isomerization of the cyclic adsorbate cyclo[C(CHCH)CHCHCHCH]* to ring-opened CHCHCHCHCCHCH* on Rh(100) was studied in RPBE//rev-vdW-DF2 (remark: not checked against measurements), where its reaction energy at infinite separation of the adsorbed species equals 0.39 eV.